an ordinary bond between two As atoms in the near-interface region of Al2O3 on (001)-oriented, As-terminated In0.5Ga0.5As (1.2 Å deep in In0.5Ga0.5As, measured from interface 2, its As-terminated (001) bottom face adjoining Al2O3) was studied in HISS (remark: one site in one model; shallow levels aren't counted; a lower state of another sort isn't counted), where its lowest-energy charge state over the entire In0.5Ga0.5As bandgap equals 0.00 e.